DFT results

r2SCAN+rVV10 shifted to the HSE06 gap gives C18H4Cl4N4S4 in P-1, No. 2 a refractive index n (λ = 589 nm) of 3.08.

r2SCAN+rVV10 shifted to the HSE06 gap predicts that Cu(SO4)2 in C2/m has a refractive index n (λ = 589 nm) of 2.22.

r2SCAN+rVV10 shifted to the HSE06 gap gives C9H8N3O5SV in P21/m a refractive index n (λ = 589 nm) of 2.45.

r2SCAN+rVV10 shifted to the HSE06 gap predicts that C20H5F5 in P-1, No. 2 has a refractive index at 589 nm in a direction 33° from the a axis of 1.56, a refractive index at 47° from [001] at a wavelength of 589 nm of 1.79 and a refractive index at 589 nm for light polarized at 36° to b of 4.64.

r2SCAN+rVV10 shifted to the HSE06 gap gives KAgZnCl5 in C2/c, No. 15 a refractive index n (λ = 589 nm) of 1.40.

r2SCAN+U+rVV10 shifted to the HSE06 gap predicts that ordered Hf0.5Ti0.5I3 in C2/m, No. 12 has a refractive index n (λ = 589 nm) of 2.27.

r2SCAN+rVV10 shifted to the HSE06 gap gives C36H34O4 in P-1, No. 2 a refractive index n (λ = 589 nm) of 3.23 and an optical birefringence at 589 nm of 4.062.

r2SCAN+rVV10 shifted to the HSE06 gap predicts that RaTe2 in C2/c, No. 15 has a refractive index n (λ = 589 nm) of 2.20.

r2SCAN shifted to the HSE06 gap gives NaFeVS3 in P21/m, No. 11 a refractive index at 589 nm in a direction 20° from the a axis of 2.46, a refractive index nb at 589 nm of 3.37 and a refractive index at 43° from [001] at a wavelength of 589 nm of 4.14.

r2SCAN shifted to the HSE06 gap gives AgZn2WO6 in C2/m, No. 12 a refractive index n (λ = 589 nm) of 2.03.

r2SCAN+U+rVV10 shifted to the HSE06 gap gives manganese(IV) sulfate in P-1, No. 2 a refractive index at 45° from [001] at a wavelength of 589 nm of 2.10, a refractive index at 589 nm for light polarized at 18° to b of 2.24 and a refractive index at 589 nm in a direction 48° from the a axis of 2.57.

r2SCAN shifted to the HSE06 gap gives AgTcO4Br in C2/m a refractive index n (λ = 589 nm) of 2.94.

r2SCAN+rVV10 shifted to the HSE06 gap gives ordered ZrI1.5Br1.5 in P-62m, No. 189 a refractive index n (λ = 589 nm) of 1.84.

r2SCAN shifted to the HSE06 gap gives Ag3ClF3 in P-1, No. 2 a refractive index n (λ = 589 nm) of 1.61.

r2SCAN shifted to the HSE06 gap predicts that Ca3NbN3 in Cmcm, No. 63 has a refractive index n (λ = 589 nm) of 2.22.

r2SCAN+U shifted to the HSE06 gap predicts that V3O(PO4)3 in P21/m has a refractive index n (λ = 589 nm) of 1.85.

r2SCAN+rVV10 shifted to the HSE06 gap gives RuOBr2 in Immm a refractive index n (λ = 589 nm) of 4.42.

r2SCAN+U shifted to the HSE06 gap predicts that LiMn2F7 in C2/c, No. 15 has a refractive index at 589 nm in a direction 39° from the a axis of 1.62 and a refractive index at 42° from [001] at a wavelength of 589 nm of 1.69.

r2SCAN shifted to the HSE06 gap gives Ba2SrCu3F14 in C2/c, No. 15 a refractive index n (λ = 589 nm) of 0.76.

r2SCAN+rVV10 shifted to the HSE06 gap predicts that Fr2CoCrS4 in Fddd, No. 70 has a refractive index n along [100] at λ = 589 nm of 2.36, a refractive index nb at 589 nm of 2.03 and a refractive index along the c axis at 589 nm of 2.15.

r2SCAN+rVV10 shifted to the HSE06 gap predicts that KI2 in I4/mmm, No. 139 has a refractive index n (λ = 589 nm) of 3.80.

r2SCAN+rVV10 shifted to the HSE06 gap predicts that NaSeBr4 in P-1, No. 2 has a refractive index n (λ = 589 nm) of 2.08.

r2SCAN+U shifted to the HSE06 gap predicts that Cu2FeF6 in P21/c has a refractive index n (λ = 589 nm) of 0.38.

r2SCAN+U shifted to the HSE06 gap predicts that VS3O9 in Cc, No. 9 has a refractive index n (λ = 589 nm) of 0.53.